Task: estimate the revPBE+D3(BJ) result for the (11-20) surface of LuLa [P-6m2] (10.6 Å film) (remark: doubtful: it includes the strain energy of another functional's geometry).
Answer: E_surf 1.2 J/m^2

Task: estimate the DFT-PBE result for CaGe₂Pd₂ (100) [I4/mmm, tetragonal] (4.4 Å thick film).
Answer: E_surf 0.9 J/m^2

Task: estimate the DFT (LDA) result for F₂Pb (111) [Fm3̄m, cubic] (6.8 Å thick film) (remark: doubtful: it includes the strain energy of another functional's geometry).
Answer: E_surf 0.3 J/m^2

Task: estimate the DFT (LDA) result for the (100) surface of LaAgAl3 [I4mm] (6.6 Å film) (remark: doubtful: it includes the strain energy of another functional's geometry).
Answer: E_surf 1.4 J/m^2

Q: What does DFT (LDA) give for hcp Au (0001) [P6₃/mmc, hexagonal] (7.3 Å thick film) (remark: doubtful: it includes the strain energy of another functional's geometry)?
A: The E_surf is 1.1 J/m^2.
When Au (Fm-3m) is measured, the mean surface energy is 1.41 J/m² (at melting point, in vacuum, zero creep).

Task: estimate the PET-OMat-S (machine-learned potential) result for B₄Fe (010) [Pnnm, orthorhombic] (5.3 Å thick film).
Answer: E_surf 3.9 J/m^2

Q: What does DFT-PBEsol give for GeSc₂Te₄ (100) [I4̄m2, tetragonal] (8.7 Å thick film)?
A: The E_surf is 0.4 J/m^2.

Q: What does r²SCAN+D3(BJ) give for face-centered cubic Al (001) (18.1 Å thick film)?
A: The E_surf is 1.4 J/m^2.
In the lab, Al (Fm-3m) shows a mean surface energy of 0.98 J/m² (solid-vapor surface).